We ran rev-vdW-DF2//r²SCAN+rVV10 on the reaction Hf(OCH3)* + F* + Si(CH3)3(OCH3)(g) → Hf(OCH3)2* + SiF(CH3)3(g) at a top Hf atom (originally bonded to 6 F; already out on the surface, 6.3 Å from its lattice site) on fluorinated monoclinic HfO2(-111), with 18.3 F per nm² (in a rebuilt form of the surface, 1.31 nm² cell) (remark: not checked against measurements; includes a rearrangement of the surface; the surface has many rebuilt forms, and lower ones may exist; the surface is metastable, as it has a lower form) and found that its ΔE_uptake of the ligand is -0.30 eV.
When the reaction Zr(Me2amd)* + F* + H(Me2amd)(g) → Zr(Me2amd)2* + HF(g) (Me2amd = N,N'-dimethylacetamidinate) at a top Zr atom (originally bonded to 6 F) on β-ZrF4 (-111) surface (A = 1.80 nm² per surface cell) is calculated with ωB97M-V//r²SCAN+rVV10 (remark: not checked against measurements), the ΔE_uptake of the ligand is 1.05 eV.
When the reaction Zr(OiPr)3* + F* + iPrOH(g) → Zr(OiPr)4* + HF(g) at the added Zr atom (originally bonded to 6 F) on β-ZrF4(100) with one added ZrF4 unit (A = 1.54 nm² per surface cell) is calculated with HSE06-D3(BJ)//r²SCAN+rVV10 (remark: not checked against measurements; a state may be metastable), the ΔE_uptake of the ligand is -0.09 eV.
When the reaction AlCl3* + en(g) → AlCl3(en)* (en = ethylenediamine) at a top Al atom (originally bonded to 3 O) on clean (0001)-oriented α-Al2O3 slab (A = 1.37 nm² per surface cell) is calculated with RPBE//r²SCAN+rVV10 (remark: not checked against measurements; a state may be metastable), the ΔE_uptake of the ligand is 0.91 eV.